Calculated properties

[GGA-PBEsol] SrPtSi (001) (P213), 6.5 Å thick film: vacuum work function = 3.52 eV
[GGA-PBE] PtSSe, point defect P(Se) in a sheet, on 1 of 12 sublattice sites (remark: doubtful): vacuum work function = 5.19 eV
[LDA] ZrMoIr2Si2 (Pmn21), (100) surface, 7.6 Å film: vacuum work function = 4.81 eV
[GGA-PBE] hafnium disulfide (HfS2), point defect Va(S)[0] in a sheet, cell size N_atoms = 36: vacuum work function = 5.86 eV
[GGA-PBE] FeB-type hafnium monosilicide (010), 3.8 Å thick film: vacuum work function = 4.21 eV
[GGA-PBEsol] NiAl2 (11-20) (P-3m1), 5.6 Å thick film: vacuum work function = 4.41 eV
[WC] L10 NiZn (110), 5.8 Å thick film: vacuum work function = 4.45 eV
[GGA-PBE] Ni2CuSn (Ama2), (100) surface, 4.2 Å film: vacuum work function = 4.51 eV
[GGA-PBE] TiTaC2 (11-20) (R-3m), 6.2 Å thick film: vacuum work function = 4.09 eV
[MS2] C14 ZrAl2 (P63/mmc), (10-10) surface, 13.7 Å film: vacuum work function = 3.82 eV
[GGA-PBE] VPdNi (110) (Imm2), 10.8 Å thick film: vacuum work function = 4.80 eV
[r²SCAN] zinc-blende FeN (F-43m), (110) surface, 4.4 Å film (remark: doubtful): vacuum work function = 4.75 eV